Computed values

one hydrogen atom at an oxygen vacancy site in amorphous InGaZnO4 with a low density of 5.53 g/cm³, site mean / HISS (remark: a learned potential made the glass; not checked against measurements) / smallest activation energy for an elementary H jump between metal cations, charge state +1: 1.63 eV / lowest E_b, metal-bound H → OH, single hop, charge +1: 1.40 eV